Calculated properties

Task: estimate the DFT-r2SCAN result for a Zn atom (bonded to 4 O; 3.58 Å from the defect) at an O vacancy (charge 0; the missing O was bonded to 2 In and 1 Zn; nearest metals Zn at 1.6 Å, In at 1.7 Å, In at 1.8 Å, In at 3.3 Å and Zn at 3.6 Å) in amorphous In-Zn-O with In:Zn = 1:2 (remark: not checked against measurements; a learned potential made the glass; with the core hole its sign may differ).
Answer: initial-state zinc 1s core-electron binding energy minus its mean value in the film without defects -0.15 eV and initial-state Zn 1s core-level shift (CLS) from the same atom's binding energy in the pristine structure 0.06 eV

Task: estimate the DFT-r2SCAN result for a Zn atom (bonded to 4 O; 2.58 Å from the defect) at interstitial H (charge +1; as a hydroxyl; nearest metals Ga at 2.4 Å, Zn at 2.6 Å, Ga at 3.2 Å, Zn at 3.4 Å and Zn at 3.6 Å) in amorphous Ga-Zn-O with Ga:Zn = 1:1 (remark: not checked against measurements; a learned potential made the glass; includes a lasting rearrangement of the glass; without the cell's charged background, about 0.2 eV higher per unit of positive charge; with the core hole its sign may differ).
Answer: initial-state zinc 1s core-electron binding energy minus its mean value in the film without defects -0.36 eV and initial-state Zn 1s core-level shift (CLS) from the same atom's binding energy in the pristine structure 0.15 eV

Task: estimate the DFT-r2SCAN result for a Zn atom (bonded to 5 O; 3.12 Å from the defect) at interstitial H (charge -1; as H on metal; nearest metals Zn at 1.7 Å, Zn at 1.8 Å, Ga at 3.1 Å, Zn at 3.1 Å and Ga at 3.2 Å) in amorphous In-Ga-Zn-O (In:Ga:Zn = 3:2:1) (remark: not checked against measurements; a learned potential made the glass; usually not the lowest form at this charge; without the cell's charged background, about 0.2 eV higher per unit of positive charge; with the core hole its sign may differ).
Answer: initial-state zinc 1s core-electron binding energy minus its mean value in the film without defects -0.20 eV and initial-state Zn 1s core-level shift (CLS) from the same atom's binding energy in the pristine structure 0.02 eV

Q: What does DFT-r2SCAN give for a Zn atom (bonded to 5 O; 3.79 Å from the defect) at interstitial H (charge -1; as H on metal; nearest metals In at 1.8 Å, Zn at 1.8 Å, Zn at 2.8 Å, Zn at 2.9 Å and Zn at 3.0 Å) in amorphous In-Zn oxide (In:Zn = 1:5) (remark: not checked against measurements; a learned potential made the glass; usually not the lowest form at this charge; without the cell's charged background, about 0.2 eV higher per unit of positive charge; with the core hole its sign may differ)?
A: The initial-state zinc 1s core-electron binding energy minus its mean value in the film without defects is 0.04 eV and the initial-state Zn 1s core-level shift (CLS) from the same atom's binding energy in the pristine structure is 0.02 eV.

Task: estimate the DFT-r2SCAN result for a Zn atom (bonded to 4 O; 3.40 Å from the defect) at an O vacancy with one H 2.1 Å away (charge -1; as H on metal; the missing O was bonded to 2 In, 1 Ga and 1 Zn; the metals nearest to the vacant site are In at 1.3 Å, In at 2.1 Å, Ga at 2.3 Å, Zn at 2.7 Å and Ga at 3.4 Å) in a-InGaZnO4 (cooling rate 3 K/ps) (remark: not checked against measurements; a learned potential made the glass; metals trap two of the electrons, and in HSE06 such forms are almost never as stable as charge +1; without the cell's charged background, about 0.2 eV higher per unit of positive charge; with the core hole its sign may differ).
Answer: initial-state zinc 1s core-electron binding energy minus its mean value in the film without defects 0.55 eV and initial-state Zn 1s core-level shift (CLS) from the same atom's binding energy in the pristine structure 0.29 eV

Q: What does DFT-r2SCAN give for a Zn atom (bonded to 4 O; 3.98 Å from the defect) at an O vacancy (charge 0; the missing O was bonded to 1 Ga and 3 Zn; nearest metals Ga at 1.4 Å, Zn at 1.7 Å, Zn at 1.8 Å, Zn at 2.5 Å and Zn at 3.5 Å) in amorphous In-Ga-Zn oxide (In:Ga:Zn = 1:3:6) (remark: not checked against measurements; a learned potential made the glass; with the core hole its sign may differ)?
A: The initial-state zinc 1s core-electron binding energy minus its mean value in the film without defects is 0.00 eV and the initial-state Zn 1s core-level shift (CLS) from the same atom's binding energy in the pristine structure is -0.01 eV.

Q: What does DFT-r2SCAN give for a Zn atom (bonded to 4 O; 3.10 Å from the defect) at an O vacancy with one H 3.7 Å away (charge -1; as H on metal; the missing O was bonded to 1 In, 1 Ga and 2 Zn; the metals nearest to the vacant site are Zn at 1.6 Å, In at 2.0 Å, In at 2.2 Å, Zn at 2.3 Å and Ga at 3.0 Å) in amorphous In-Ga-Zn-O (In:Ga:Zn = 4:2:3) (remark: not checked against measurements; a learned potential made the glass; it may ionize in a larger cell; metals trap two of the electrons, and in HSE06 such forms are almost never as stable as charge +1; without the cell's charged background, about 0.2 eV higher per unit of positive charge; with the core hole its sign may differ)?
A: The initial-state zinc 1s core-electron binding energy minus its mean value in the film without defects is -0.15 eV and the initial-state Zn 1s core-level shift (CLS) from the same atom's binding energy in the pristine structure is -0.22 eV.

Task: estimate the DFT-r2SCAN result for a Zn atom (bonded to 4 O; 2.81 Å from the defect) at an O vacancy holding one H (charge +1; as H on metal; the missing O was bonded to 1 Ga and 2 Zn; nearest metals Ga at 1.8 Å, Zn at 2.1 Å, Zn at 2.8 Å, Zn at 3.2 Å and Zn at 3.3 Å) in amorphous In-Ga-Zn oxide (In:Ga:Zn = 1:1:4) (remark: not checked against measurements; a learned potential made the glass; without the cell's charged background, about 0.2 eV higher per unit of positive charge; with the core hole its sign may differ).
Answer: initial-state zinc 1s core-electron binding energy minus its mean value in the film without defects 0.61 eV and initial-state Zn 1s core-level shift (CLS) from the same atom's binding energy in the pristine structure 0.49 eV

Task: estimate the DFT-r2SCAN result for a Zn atom (bonded to 4 O; 3.82 Å from the defect) at an O vacancy (charge 0; the missing O was bonded to 2 In, 1 Ga and 1 Zn; nearest metals In at 1.7 Å, Zn at 1.9 Å, Ga at 2.1 Å, In at 2.7 Å and Zn at 3.7 Å) in amorphous In-Ga-Zn-O (In:Ga:Zn = 2:1:3) (remark: not checked against measurements; a learned potential made the glass; with the core hole its sign may differ).
Answer: initial-state zinc 1s core-electron binding energy minus its mean value in the film without defects -0.05 eV and initial-state Zn 1s core-level shift (CLS) from the same atom's binding energy in the pristine structure -0.05 eV

Task: estimate the DFT-r2SCAN result for a Zn atom (bonded to 4 O; 3.79 Å from the defect) at interstitial H (charge -1; as H on metal; nearest metals Zn at 1.7 Å, Ga at 1.7 Å, Ga at 3.2 Å, Ga at 3.3 Å and Ga at 3.4 Å) in amorphous Ga-Zn oxide (Ga:Zn = 2:1) (remark: not checked against measurements; a learned potential made the glass; usually not the lowest form at this charge; includes a lasting rearrangement of the glass; without the cell's charged background, about 0.2 eV higher per unit of positive charge; with the core hole its sign may differ).
Answer: initial-state zinc 1s core-electron binding energy minus its mean value in the film without defects -0.51 eV and initial-state Zn 1s core-level shift (CLS) from the same atom's binding energy in the pristine structure 0.09 eV

Q: What does DFT-r2SCAN give for a Zn atom (bonded to 4 O; 3.45 Å from the defect) at interstitial H (charge +1; as a hydroxyl; nearest metals Zn at 2.4 Å, Zn at 2.5 Å, Zn at 2.5 Å, Zn at 2.6 Å and Zn at 2.6 Å) in amorphous Ga-Zn oxide (Ga:Zn = 1:5) (remark: not checked against measurements; a learned potential made the glass; without the cell's charged background, about 0.2 eV higher per unit of positive charge; with the core hole its sign may differ)?
A: The initial-state zinc 1s core-electron binding energy minus its mean value in the film without defects is -0.25 eV and the initial-state Zn 1s core-level shift (CLS) from the same atom's binding energy in the pristine structure is -0.08 eV.

Q: What does DFT-r2SCAN give for a Zn atom (bonded to 4 O; 2.96 Å from the defect) at interstitial H (charge -1; as a hydroxyl; nearest metals Zn at 2.6 Å, Zn at 2.6 Å, In at 2.7 Å, In at 2.7 Å and Zn at 3.0 Å) in amorphous In-Zn-O with In:Zn = 1:1 (remark: not checked against measurements; a learned potential made the glass; it may ionize in a larger cell; metals trap two of the electrons, and in HSE06 such forms are almost never as stable as charge +1; includes a lasting rearrangement of the glass; without the cell's charged background, about 0.2 eV higher per unit of positive charge; with the core hole its sign may differ)?
A: The initial-state zinc 1s core-electron binding energy minus its mean value in the film without defects is -0.25 eV and the initial-state Zn 1s core-level shift (CLS) from the same atom's binding energy in the pristine structure is 0.12 eV.

Q: What does DFT-r2SCAN give for a Zn atom (bonded to 5 O; 3.05 Å from the defect) at an O vacancy (charge +2; the missing O was bonded to 1 In and 2 Ga; nearest metals In at 2.2 Å, Ga at 2.4 Å, Ga at 2.8 Å, Ga at 2.9 Å and Zn at 3.0 Å) in amorphous In-Ga-Zn-O (In:Ga:Zn = 1:3:2) (remark: not checked against measurements; a learned potential made the glass; without the cell's charged background, about 0.2 eV higher per unit of positive charge; with the core hole its sign may differ)?
A: The initial-state zinc 1s core-electron binding energy minus its mean value in the film without defects is -0.06 eV and the initial-state Zn 1s core-level shift (CLS) from the same atom's binding energy in the pristine structure is 0.17 eV.

Q: What does DFT-r2SCAN give for a Zn atom (bonded to 5 O; 3.75 Å from the defect) at interstitial H (charge -1; as H on metal; nearest metals Zn at 1.6 Å, Zn at 1.7 Å, Zn at 2.0 Å, Zn at 2.6 Å and Zn at 3.4 Å) in amorphous In-Zn-O with In:Zn = 1:3 (remark: not checked against measurements; a learned potential made the glass; usually not the lowest form at this charge; without the cell's charged background, about 0.2 eV higher per unit of positive charge; with the core hole its sign may differ)?
A: The initial-state zinc 1s core-electron binding energy minus its mean value in the film without defects is -0.39 eV and the initial-state Zn 1s core-level shift (CLS) from the same atom's binding energy in the pristine structure is 0.00 eV.

Q: What does DFT-r2SCAN give for a Zn atom (neighbours O at 1.96, 1.96, 1.96 and 2.03 Å; nearest metal In at 3.07 Å; 2.4 Å from the defect) at interstitial H (charge +1; as a hydroxyl; nearest metals Zn at 2.4 Å, In at 2.6 Å, In at 2.7 Å, In at 2.8 Å and Zn at 2.8 Å) in amorphous In-Zn oxide (In:Zn = 5:1) (remark: not checked against measurements; a learned potential made the glass; without the cell's charged background, about 0.2 eV higher per unit of positive charge; with the core hole its sign may differ)?
A: The initial-state zinc 1s core-electron binding energy minus its mean value in the film without defects is 0.25 eV and the initial-state Zn 1s core-level shift (CLS) from the same atom's binding energy in the pristine structure is 0.33 eV.

Q: What does DFT-r2SCAN give for a Zn atom (bonded to 3 O; to 4 O without the defect; 2.45 Å from the defect) at an O vacancy with one H 2.6 Å away (charge -1; as H on metal; the missing O was bonded to 2 In and 2 Zn; the metals nearest to the vacant site are Zn at 1.6 Å, In at 1.9 Å, In at 2.1 Å, Zn at 2.5 Å and Zn at 3.5 Å) in amorphous In-Ga-Zn-O (In:Ga:Zn = 2:1:1) (remark: not checked against measurements; a learned potential made the glass; metals trap two of the electrons, and in HSE06 such forms are almost never as stable as charge +1; without the cell's charged background, about 0.2 eV higher per unit of positive charge; with the core hole its sign may differ)?
A: The initial-state zinc 1s core-electron binding energy minus its mean value in the film without defects is 1.14 eV and the initial-state Zn 1s core-level shift (CLS) from the same atom's binding energy in the pristine structure is 0.95 eV.

Task: estimate the DFT-r2SCAN result for a Zn atom (bonded to 3 O and 1 H; to 4 O without the defect; 1.92 Å from the defect) at an O vacancy holding two H (charge 0; as two H on metals; the missing O was bonded to 1 Ga and 3 Zn; nearest metals Zn at 2.0 Å, Ga at 2.2 Å, Zn at 2.3 Å, Zn at 2.3 Å and Ga at 3.3 Å) in amorphous Ga-Zn-O with Ga:Zn = 1:2 (remark: not checked against measurements; a learned potential made the glass; with the core hole its sign may differ).
Answer: initial-state zinc 1s core-electron binding energy minus its mean value in the film without defects 0.26 eV and initial-state Zn 1s core-level shift (CLS) from the same atom's binding energy in the pristine structure 0.62 eV

Task: estimate the DFT-r2SCAN result for a Zn atom (bonded to 4 O; 2.59 Å from the defect) at interstitial H (charge -1; as a hydroxyl; nearest metals Zn at 2.4 Å, Zn at 2.5 Å, Zn at 2.6 Å, Zn at 2.7 Å and In at 2.8 Å) in amorphous In-Ga-Zn-O (In:Ga:Zn = 1:1:2) (remark: not checked against measurements; a learned potential made the glass; it may ionize in a larger cell; metals trap two of the electrons, and in HSE06 such forms are almost never as stable as charge +1; without the cell's charged background, about 0.2 eV higher per unit of positive charge; with the core hole its sign may differ).
Answer: initial-state zinc 1s core-electron binding energy minus its mean value in the film without defects 0.24 eV and initial-state Zn 1s core-level shift (CLS) from the same atom's binding energy in the pristine structure 0.06 eV

Q: What does DFT-r2SCAN give for a Zn atom (bonded to 4 O; 3.24 Å from the defect) at an O vacancy (charge +2; the missing O was bonded to 2 Ga and 1 Zn; nearest metals Zn at 2.2 Å, In at 2.5 Å, Ga at 2.7 Å, Ga at 3.0 Å and Zn at 3.2 Å) in amorphous In-Ga-Zn-O (In:Ga:Zn = 2:3:1) (remark: not checked against measurements; a learned potential made the glass; without the cell's charged background, about 0.2 eV higher per unit of positive charge; with the core hole its sign may differ)?
A: The initial-state zinc 1s core-electron binding energy minus its mean value in the film without defects is -0.14 eV and the initial-state Zn 1s core-level shift (CLS) from the same atom's binding energy in the pristine structure is -0.12 eV.

Task: estimate the DFT-r2SCAN result for a Zn atom (bonded to 4 O; 3.14 Å from the defect) at interstitial H (charge -1; as a hydroxyl; nearest metals Zn at 2.6 Å, In at 2.7 Å, Ga at 2.8 Å, In at 2.9 Å and In at 2.9 Å) in amorphous In-Ga-Zn-O (In:Ga:Zn = 5:1:6) (remark: not checked against measurements; a learned potential made the glass; it may ionize in a larger cell; metals trap two of the electrons, and in HSE06 such forms are almost never as stable as charge +1; without the cell's charged background, about 0.2 eV higher per unit of positive charge; with the core hole its sign may differ).
Answer: initial-state zinc 1s core-electron binding energy minus its mean value in the film without defects 0.05 eV and initial-state Zn 1s core-level shift (CLS) from the same atom's binding energy in the pristine structure 0.14 eV

Task: estimate the DFT-r2SCAN result for a Zn atom (bonded to 4 O; 3.96 Å from the defect) at interstitial H (charge -1; as H on metal; nearest metals In at 1.8 Å, Zn at 2.2 Å, In at 2.8 Å, In at 3.2 Å and In at 3.2 Å) in amorphous In-Ga-Zn-O (In:Ga:Zn = 10:1:1) (remark: not checked against measurements; a learned potential made the glass; usually not the lowest form at this charge; includes a lasting rearrangement of the glass; without the cell's charged background, about 0.2 eV higher per unit of positive charge; with the core hole its sign may differ).
Answer: initial-state zinc 1s core-electron binding energy minus its mean value in the film without defects -0.34 eV and initial-state Zn 1s core-level shift (CLS) from the same atom's binding energy in the pristine structure -0.04 eV

Q: What does DFT-r2SCAN give for a Zn atom (bonded to 4 O; 3.69 Å from the defect) at an O vacancy holding one H (charge +1; as H on metal; the missing O was bonded to 1 In, 1 Ga and 1 Zn; nearest metals Zn at 2.0 Å, Ga at 2.0 Å, In at 2.9 Å, Ga at 3.1 Å and Ga at 3.2 Å) in amorphous In-Ga-Zn-O (In:Ga:Zn = 1:2:1) (remark: not checked against measurements; a learned potential made the glass; without the cell's charged background, about 0.2 eV higher per unit of positive charge; with the core hole its sign may differ)?
A: The initial-state zinc 1s core-electron binding energy minus its mean value in the film without defects is 0.47 eV and the initial-state Zn 1s core-level shift (CLS) from the same atom's binding energy in the pristine structure is 0.15 eV.

Q: What does DFT-r2SCAN give for a Zn atom (bonded to 4 O; 2.57 Å from the defect) at an O vacancy (charge +2; the missing O was bonded to 2 In and 2 Zn; nearest metals In at 2.0 Å, In at 2.2 Å, Zn at 2.6 Å, Zn at 2.9 Å and Zn at 3.1 Å) in amorphous In-Ga-Zn-O (In:Ga:Zn = 3:1:1) (remark: not checked against measurements; a learned potential made the glass; includes a lasting rearrangement of the glass; without the cell's charged background, about 0.2 eV higher per unit of positive charge; with the core hole its sign may differ)?
A: The initial-state zinc 1s core-electron binding energy minus its mean value in the film without defects is 0.39 eV and the initial-state Zn 1s core-level shift (CLS) from the same atom's binding energy in the pristine structure is 0.61 eV.